Calculated properties

A (010) slab of Au4ZnGe in #70 (thickness t = 11.3 Å) was studied in DFT (PBEsol), where its surface energy σ equals 1.00 J/m2.